Simulation summary

bilayer of PtSSe (S-Pt-Se from the bottom) on GaS midway between AbbA BcA and AbbA CaB stacking, site order bottom to top, uppercase = anion, coherently strained layers by optB86b-vdW (remark: not checked against measurements) → electrostatic potential step Δφ across the slab (vacuum above minus below) 553.6 mV
a parallel bilayer of CdCl2 on ZrSe2 in AbC CaB stacking, sites lettered from the bottom, anions in capitals, strained to a common lattice by HSE06-D3(BJ) on r²SCAN+rVV10 geometries (remark: not checked against measurements) → electrostatic potential step Δφ across the slab (vacuum above minus below) 71.4 mV
a bilayer of GaSe-type Ga2SSe (S-Ga-Ga-Se from the bottom) on GaSe in AbbA BccB stacking, sites lettered from the bottom, anions in capitals, strained to a common lattice by rev-vdW-DF2 (remark: not checked against measurements) → electrostatic potential step Δφ across the slab (vacuum above minus below) 221.1 mV, interlayer shear frequency ωS in the rigid-layer model 14.4 cm⁻¹, layer-breathing phonon frequency with the layers treated as rigid 25.7 cm⁻¹
bilayer of α-In2Se3-type In2Te3 (fourfold side down) in AbBcA CaAbC stacking, anion positions in capital letters, lowest atomic plane first by HSE06-D3(BJ) on r²SCAN+rVV10 geometries (remark: not checked against measurements; a layer's own planes slip at some shifts, so it may keep its form only by symmetry) → electrostatic potential step Δφ across the slab (vacuum above minus below) -1985.6 mV
a bilayer of α-In2Se3-type Al2Te3 (fourfold side up) on α-In2Se3-type Al2Te3 (fourfold side down) in AbBcA BaCcB stacking, sites lettered from the bottom, anions in capitals by HSE06-D3(BJ) on r²SCAN+rVV10 geometries (remark: not checked against measurements) → electrostatic potential step Δφ across the slab (vacuum above minus below) 36.6 mV
parallel bilayer of GaSe-type AlSe on GaSe in AbbA BccB stacking, site order bottom to top, uppercase = anion, coherently strained layers by rev-vdW-DF2 (remark: not checked against measurements) → electrostatic potential step Δφ across the slab (vacuum above minus below) 23.3 mV, interlayer shear frequency ωS in the rigid-layer model 14.1 cm⁻¹, layer-breathing phonon frequency with the layers treated as rigid 27.4 cm⁻¹
bilayer of GaSe-type Ga2SeTe (Te-Ga-Ga-Se from the bottom) on ZrSe2 in AbC CbbC stacking, site order bottom to top, uppercase = anion, coherently strained layers by HSE06-D3(BJ) on r²SCAN+rVV10 geometries (remark: not checked against measurements) → electrostatic potential step Δφ across the slab (vacuum above minus below) -188.0 mV
bilayer of GaSe-type GaInS2 (S-Ga-In-S from the bottom) on HfSe2 midway between AbC AbbA and AbC BccB stacking, site order bottom to top, uppercase = anion, coherently strained layers by optB86b-vdW (remark: not checked against measurements) → electrostatic potential step Δφ across the slab (vacuum above minus below) -330.0 mV
a parallel bilayer of H-WTe2 on HfS2 in AbC CaC stacking, sites lettered from the bottom, anions in capitals, strained to a common lattice by optB86b-vdW (remark: not checked against measurements; rough, as the gap is nearly or fully closed) → electrostatic potential step Δφ across the slab (vacuum above minus below) 468.4 mV
a bilayer of GaSe-type Ga2SeTe (Se-Ga-Ga-Te from the bottom) on SnSe2 midway between AbC AccA and AbC BaaB stacking, sites lettered from the bottom, anions in capitals, strained to a common lattice by optB86b-vdW (remark: not checked against measurements; rough, as the gap is nearly or fully closed) → electrostatic potential step Δφ across the slab (vacuum above minus below) 507.3 mV
a parallel bilayer of GaSe-type AlSe on ZrS2 in AbC CaaC stacking, sites lettered from the bottom, anions in capitals, strained to a common lattice by optB86b-vdW (remark: not checked against measurements) → electrostatic potential step Δφ across the slab (vacuum above minus below) 175.2 mV
bilayer of GaSe-type Ga2SSe (S-Ga-Ga-Se from the bottom) on GaS in AbbA BaaB stacking, site order bottom to top, uppercase = anion, coherently strained layers by optB86b-vdW (remark: not checked against measurements) → electrostatic potential step Δφ across the slab (vacuum above minus below) 251.3 mV, interlayer shear frequency ωS in the rigid-layer model 14.9 cm⁻¹, layer-breathing phonon frequency with the layers treated as rigid 29.8 cm⁻¹
bilayer of BiTeBr (Te-Bi-Br from the bottom) in AbC AbC stacking, anion positions in capital letters, lowest atomic plane first by HSE06-D3(BJ) on r²SCAN+rVV10 geometries (remark: not checked against measurements) → electrostatic potential step Δφ across the slab (vacuum above minus below) -1724.5 mV
PtSSe-on-SnS2 bilayer, AbC AbC stacked, with the PtSSe layer ordered Se-Pt-S upward, site order bottom to top, uppercase = anion, coherently strained layers by rev-vdW-DF2 (remark: not checked against measurements) → electrostatic potential step Δφ across the slab (vacuum above minus below) -732.2 mV, interlayer shear frequency ωS in the rigid-layer model 19.9 cm⁻¹, layer-breathing phonon frequency with the layers treated as rigid 27.2 cm⁻¹
a bilayer of ZrSSe (S-Zr-Se from the bottom) on ZrSe2 in AbC BaC stacking, sites lettered from the bottom, anions in capitals, strained to a common lattice by HSE06-D3(BJ) on r²SCAN+rVV10 geometries (remark: not checked against measurements) → electrostatic potential step Δφ across the slab (vacuum above minus below) -92.8 mV
bilayer of GaSe-type Ga2SSe (S-Ga-Ga-Se from the bottom) on ZrS2 in AbC BaaB stacking, site order bottom to top, uppercase = anion, coherently strained layers by optB86b-vdW (remark: not checked against measurements) → electrostatic potential step Δφ across the slab (vacuum above minus below) 233.3 mV, interlayer shear frequency ωS in the rigid-layer model 14.2 cm⁻¹, layer-breathing phonon frequency with the layers treated as rigid 32.5 cm⁻¹
monolayer AlSe (GaSe type) on monolayer HfSe2, parallel-stacked, AbC BccB, site order bottom to top, uppercase = anion, coherently strained layers by rev-vdW-DF2 (remark: not checked against measurements) → electrostatic potential step Δφ across the slab (vacuum above minus below) 31.7 mV, interlayer shear frequency ωS in the rigid-layer model 11.4 cm⁻¹, layer-breathing phonon frequency with the layers treated as rigid 29.0 cm⁻¹
AbC/BcA-stacked SnSSe over ZrS2 (S, Sn and Se planes from the bottom up), site order bottom to top, uppercase = anion, coherently strained layers by HSE06-D3(BJ) on r²SCAN+rVV10 geometries (remark: not checked against measurements) → electrostatic potential step Δφ across the slab (vacuum above minus below) 275.3 mV